Computed values

Compound  Space group  Case  expt.  Theory  Remark  Calculated energy band gap [eV]
NbCr₂Te₆  P-31m  -  -  GGA-PBEsol  not the ground state  0.00
GaInAu₂Y₄  R-3m  -  -  DFT-LDA  -  0.00
C₂₆H₁₂Cl₄GaS₁₄  P2₁/m  -  -  HSE12s  -  0.00
Pb₄Ag₃AuBa₂  P-4m2  -  -  AM05  -  0.00
AsSCl  P-1  -  -  vdW-DF  -  1.85
CH₆F₆N₃Bi  R-3m  -  -  DFT-LDA  -  0.68
C₃H₂₀N₄O₁₀  Fmm2  at 2 GPa  -  r²SCAN+D3(BJ)  -  5.72
NiPtFe₄  Cmmm  biaxially strained by +0.8% in the (001) plane  -  MVS  -  0.00
Ga₄S₄SeTe  C2/m  at 12 GPa  -  HSE06 hybrid DFT  -  0.00
M'-lutetium tantalate  P2/c  biaxially strained by +1% in the (100) plane  -  HSE06 hybrid DFT  -  5.73
L10 NiFe  -  [001] axis strained uniaxially by +1.2%  -  GGA-PBEsol  -  0.00
hcp aluminum  -  under +1.8% shear between [0001] and [11-20]  unstrained Al (Fm-3m): band gap 0 eV (a metal, no gap)  GGA-PBEsol  -  0.00
Cs3RhClF5  Cm  on the lattice of Rb3RhClF5  -  vdW-DF-cx  -  1.83
tin monophosphide (SnP)  Cmc2₁  -  -  DFT-LDA  -  0.53
copper metavanadate (CuV₂O₆)  P-1  biaxially strained by -2.4% in the (001) plane  -  N12-SX  -  3.42
AgSbAs  P2₁3  at 1 GPa  -  TPSS  -  0.00